formula	case	functional	remark	result
amorphous InGaZnO<sub>4</sub> quenched at 270 K/ps	O atom (of a hydroxyl; neighbours In at 2.15 Å (which has 5 O), In at 2.19 Å (6 O); H at 0.972 Å; 0.97 Å from the defect) at interstitial H (charge +1; as a hydroxyl; nearest metals Zn at 2.6 Å, In at 2.6 Å, In at 2.7 Å, Ga at 3.4 Å and Ga at 3.4 Å)	r2SCAN meta-GGA	such values missed their lab check; a learned potential made the glass	¹⁷O C_Q -6.23 MHz; η<sub>Q</sub> 0.41
amorphous Ga<sub>2</sub>O<sub>3</sub>	O atom (bonded to 3 Ga at 1.83 to 2.07 Å), defect-free, melt-quenched sample 3	LAK on r2SCAN geometries	such values missed their lab check; a learned potential made the glass	¹⁷O C_Q 4.12 MHz
amorphous 2:2:1 indium-gallium-zinc oxide	O atom (bonded to 2 In and 1 Ga; 1.65 Å from the defect) at interstitial H (charge -1; as a hydroxyl; nearest metals In at 2.6 Å, Ga at 2.7 Å, In at 2.8 Å, In at 2.9 Å and In at 2.9 Å)	HSE06 on r2SCAN geometries	such values missed their lab check; a learned potential made the glass; the structure isn't a minimum in HSE06; metals trap two of the electrons, and in HSE06 such forms are almost never as stable as charge +1; includes a lasting rearrangement of the glass	¹⁷O C_Q -4.45 MHz
amorphous 1:3:6 indium-gallium-zinc oxide	O atom (bonded to 1 In and 3 Zn at 1.94 to 2.08 Å), defect-free, melt-quenched sample 2	HSE06 on r2SCAN geometries	such values missed their lab check; a learned potential made the glass	¹⁷O C_Q 1.44 MHz